bare monoclinic HfO2(-111), surface Hf atom (bonded to 6 O, and to O of the adsorbate; 1.3 Å below the adsorbate-free surface's top heavy atom) beside intact adsorbed AlMe2(OiPr), coverage 0.76 per nm²
functional: HSE06 ΔSCF on r²SCAN+rVV10 geometries
remark: its lab check passed, but had no case like this; its calibration, in a metal, may not carry over; less sure for a transition metal in a compound
E_B(Hf 4f7/2) (adsorbate-free surface E_vac = 0, calibrated to one experimental line): 21.62 eV

a-InGaZnO4 (6.9 OH/nm²), surface Zn atom (bonded to 4 O; 2.6 Å below the adsorbate-free surface's top heavy atom) beside intact adsorbed (3-dimethylaminopropyl)dimethylindium, surface concentration Γ = 0.86 nm⁻²
functional: HSE06 ΔSCF on r²SCAN+rVV10 geometries
remark: its lab check passed, but had no case like this; one small patch, and a learned potential made the glass; the surface is metastable, as it has a lower form; partly dissociated, with a bond stretched by over 18%; a bond of the surface opens
Zn 2p3/2 core-level shift with respect to the substrate line: -0.06 eV

titanium silicide (Ti5Si3) (No. 193), substitutional zirconium impurity at the titanium site, most favorable crystallographically distinct site
functional: optB86b-vdW on r²SCAN geometries
remark: not checked against measurements
heat of solution of zirconium (references: bulk Zr and bulk Ti): -0.12 eV

amorphous In-Zn mixed oxide with a molar In-to-Zn ratio of 1:1, mean spectrum of 56 random O atoms, defect-free, 1 eV broadening, energy axis calibrated against the measured ZnO peak
functional: r²SCAN with half a core hole
remark: not checked against measurements; a learned potential made the glass
O K-edge XANES peak height (absolute cross section, peak 1 of 2): 0.93 Mb
O K-edge XANES peak height (absolute cross section, 2nd of 2 peaks): 0.91 Mb

solid Fe(tmeda)(hfac)2, C2/c phase, molecular solid, 2 formula units in each primitive cell
functional: rev-vdW-DF2
remark: this method missed its lab check on differences between like compounds
ΔZPVE (solid → vapor): -2.9 kJ mol⁻¹

thermal ALD of TiSi2 on Si-terminated C49-TiSi2(021) (axes a < c < b) from Ti(CH3)2Cp2, then SiCl4, then H2, doses: 10 Pa for 2 s then 100 Pa for 10 s then 100 Pa for 10 s, with 5 s purges
functional: a mean-field microkinetic model on RPBE//rev-vdW-DF2 (worse than guessing on published processes)
remark: this model missed its lab check; the model has no sink for the precursor's carbon, so any that stays limits growth; no growth of TiSi2; that may be false, as this functional puts deposition too far uphill
net Si atom uptake per ALD cycle at 400 °C: 0.00 atoms/nm²
net Ti atom uptake per ALD cycle at 400 °C: 0.00 atoms/nm²

diamond-cubic Ge, defect pair of a substitutional carbon atom and a substitutional carbon atom, spin state with total moment 0 μB for defect charge 0 and 1 μB for defect charge -1
functional: HISS
remark: a lower electronic state was found; the pair isn't bound at some charges; one vibration describes it poorly; such values missed their lab check
Huang–Rhys factor in charge state 0, starting from the geometry of charge state -1: 14
effective harmonic phonon energy of the q = 0 potential energy curve in the 0/-1 configuration coordinate diagram: 50 meV
effective harmonic phonon energy of the q = -1 potential energy curve in the 0/-1 configuration coordinate diagram: 16 meV

β-Ga2O3, defect pair of a substitutional magnesium impurity at the gallium site and a missing gallium atom, on Ga bonded to 4 O at 1.84 Å on average and Ga bonded to 6 O at 2.00 Å on average, magnetization 2 μB per cell at charge -2 and 1 μB per cell at charge -3, not the lowest-energy form at charge -3
functional: r2SCAN
remark: the pair isn't bound at some charges; its two charges lie on unlike sites; such energies were too low in their lab check
vertical transition energy for radiative electron capture, initial charge state -2: 0.27 eV
E_opt (vertical), electron photoionization to the conduction band from charge -3: 2.20 eV

zinc-blende AlAs (F-43m), Zn migration by the interstitial mechanism, path: the lowest for long-range travel, charge +2
functional: PBEsol
remark: not checked against measurements
lowest principal component of the activation elastic dipole tensor, transition state minus the orientation average of the ground state (positive if the crystal expands): -0.4 eV
middle eigenvalue of ΔP = P_saddle − ⟨P_ground state⟩, with ⟨ ⟩ the average over orientations (positive for lattice expansion): 0.8 eV
largest principal value of the saddle-point elastic dipole tensor relative to the orientationally averaged ground-state dipole tensor (positive for lattice expansion): 0.8 eV

amorphous Ga-Zn oxide (Ga:Zn = 2:1), O atom (bonded to 2 Ga and 1 Zn; 3.03 Å from the defect) at an O vacancy holding one H (charge +1; as H on metal; the missing O was bonded to 2 Ga and 1 Zn; nearest metals Ga at 1.6 Å, Zn at 1.9 Å, Ga at 2.1 Å, Zn at 3.4 Å and Zn at 3.7 Å)
functional: r2SCAN
remark: not checked against measurements; a learned potential made the glass; without the cell's charged background, about 0.2 eV higher per unit of positive charge; with the core hole its sign may differ
O 1s BE shift (initial state only) vs. mean O BE of the defect-free film: -0.32 eV
O 1s BE shift (initial state only, same atom, defective minus pristine): -0.28 eV

alpha-quartz GeO2 (P3121), interstitial Ca, in the lowest form on its migration path
functional: r2SCAN
remark: not checked against measurements
P_min (q = +2, E_F at VBM), lowest principal value of the elastic dipole tensor P_ij (P > 0 for expansion): -0.7 eV
intermediate principal value of the force dipole tensor (elastic dipole, positive for dilation of the crystal) in the +2 charge state, E_F at the valence band top: 4.3 eV
highest principal component of the elastic dipole tensor, P_max (charge state +2, Fermi level at the valence band maximum, positive for expansion of the host): 10.0 eV

CH3CH2CHCH2 on Ir(100)
functional: r²SCAN+rVV10//rev-vdW-DF2
remark: the same calculation in rev-vdW-DF2 missed its lab check
adsorption energy E_ads (negative = bound): -2.07 eV
E_form using CH4 gas and H2 gas as references: 1.83 eV

h-BN (No. 194), defect pair of a substitutional carbon impurity at the boron site and a substitutional carbon impurity at the nitrogen site, at the measured lattice, charge -1, spin 1/2, about C2v symmetry, nucleus: B with 3 N at 1.44 to 1.46 Å, 2.49 Å from the atom with the most spin, mean of 2 alike
functional: DD-PBE0 on HSE06 geometries
isotropic ¹¹B hyperfine coupling constant: 2.60 MHz
A_dip(¹¹B) (A∥ = A_iso + 2A_dip): 1.74 MHz
¹¹B nuclear quadrupole coupling eQV_zz/h: 3.41 MHz
net spin within the atom's Voronoi cell: 0.031 electrons

vapor-phase exchange reaction [Sb(N(CH3)2)3] + Si2H6 → [SbH(N(CH3)2)2] + CH3N(CH3)SiH2SiH3
functional: PBE0-D3(BJ)//ωB97X-D3(BJ)
remark: not checked against measurements
enthalpy of the singlet transition state relative to the separated reactants at 298 K: 41.6 kJ mol⁻¹

Rh-Al compound RhAl (No. 221), substitutional ruthenium impurity at the rhodium site, element-rich limits at μ_i = μ_i(pure element) or where a vacancy formation energy reaches zero, other compounds neglected
functional: RPBE on r²SCAN geometries
remark: not checked against measurements
solution energy of Ru under Rh-rich conditions, relative to bulk Ru: 0.10 eV
solution energy of Ru under Al-rich conditions, relative to bulk Ru: -1.48 eV

cubic Y2O3 (No. 206), defect pair of a substitutional silicon impurity at the yttrium site and the hydrogen interstitial, charge +2, C1 symmetry, local vibrational mode: the 3rd highest of 7, a bend or wag of H across its bond to O
functional: HSE06 at r²SCAN's lattice
harmonic frequency ω: 939 1/cm

Sc-substituted polar orthorhombic HfO2 with Sc on 6.25% of cation sites and 1.56% of the O sites vacant to compensate it, coherent with the (001) plane of the polar phase at -2% biaxial strain, in its own most stable orientation, one SQS supercell (Hf30Sc2O63)
functional: HSE06 on r²SCAN+rVV10 geometries
remark: not checked against measurements
highest occupied state relative to that of the polar Pca2_1 film (anion alignment): -0.09 eV
CBO with respect to the polar Pca21 film, aligned at the anions: -0.03 eV

monoclinic ZrO2 (No. 14), defect pair of a substitutional aluminum impurity at the zirconium site and a substitutional lanthanum impurity at the zirconium site, charge -1, spin 1/2, about C1 symmetry, nucleus: Zr with 7 O at 2.03 to 2.36 Å, 2.15 Å from the atom with the most spin
functional: HSE06
remark: this charge is never the stable one; the isotropic part is numerically unsure by about 3 MHz; the isotropic part lacks core polarization
⁹¹Zr isotropic hyperfine coupling constant: 14.1 MHz

Sb2Te3, struck Te lattice atom, tetradymite structure, recoiling atom with 3 Sb bonds, 140-atom supercell, 0 K, at the r2SCAN+rVV10 lattice, about 3° off the direction of one bond, heading into that neighbour, 3° from the nearest bond, 53° from the c axis, trajectory line 0.2 Å from the Sb atom 3.0 Å ahead, single trajectory, PKA energy 35.7 eV
functional: r²SCAN molecular dynamics
excess potential energy over the defect-free crystal at t = 882.19 fs: 11.75 eV
excess potential energy over the defect-free crystal at t = 1324.69 fs: 9.62 eV

WC (P-6m2), WC-type structure, in tension along [0001], other stresses relaxed
functional: r2SCAN
ΔV/V_0 at 1% tensile strain: 0.6 %
ΔV/V_0 at 2.5% tensile strain: 1.6 %
ΔV/V_0 at 5% tensile strain: 3.4 %
ΔV/V_0 at 7.5% tensile strain: 5.0 %
ΔV/V_0 at 10% tensile strain: 6.7 %
ΔV/V_0 at 12.5% tensile strain: 8.5 %

wurtzite GaN (P63mc), Cd on Ga's site next to Ge on Ga's site, charge +1, spin 1/2, about C1 symmetry, nucleus: Ga with 4 N at 1.93 to 1.97 Å, 5.16 Å from the atom with the most spin
functional: HSE06
remark: the isotropic part lacks core polarization
smallest-magnitude principal value of the ⁶⁹Ga hyperfine tensor: -13.6 MHz
middle principal value of A(⁶⁹Ga) by magnitude: -21.1 MHz
principal value of A(⁶⁹Ga) with the greatest magnitude: -21.2 MHz

In-Ga-Zn oxide (amorphous, 2:1:2 metal atomic ratio), O atom (bonded to 3 In and 1 Zn; 3.72 Å from the defect) at an O vacancy holding one H (charge -1; as H on metal; the missing O was bonded to 2 In and 2 Zn; nearest metals In at 2.0 Å, Zn at 2.0 Å, In at 2.1 Å, Zn at 2.3 Å and Ga at 3.4 Å)
functional: r2SCAN
remark: not checked against measurements; a learned potential made the glass; it may ionize in a larger cell; metals trap two of the electrons, and in HSE06 such forms are almost never as stable as charge +1; without the cell's charged background, about 0.2 eV higher per unit of positive charge; with the core hole its sign may differ
O 1s BE shift (initial state only) vs. mean O BE of the defect-free film: -0.23 eV
O 1s BE shift (initial state only, same atom, defective minus pristine): -0.43 eV

adsorbed Cl atom on the Al-terminated Al3Ti(110) surface precovered with 10.7 C atoms/nm², slab cell with a surface area of 1.4 nm²
functional: rev-vdW-DF2
remark: the surface itself rearranges; the layer rearranges into a lower form than its reference; the layer has a lower arrangement that the search missed; may include a further rebuilding of the surface
change in work function due to adsorption: 0.02 eV
ω_max of the adsorbate (harmonic): 253 1/cm

bare Rh(111) substrate, ordered monolayer of the amine C12H27N (R-NH2 → RNH2*, R = dodecyl), coverage 5.36 molecules nm⁻², 1 per surface cell
functional: rev-vdW-DF2
remark: not checked against measurements
monolayer formation energy per molecule from the uncoated substrate and the vapor (negative values favorable): -1.85 eV
areal reaction energy ΔE/A (uncoated surface and gas as reference, ΔE < 0 favorable): -9.9 eV/nm²
φ (uncoated substrate): 5.46 eV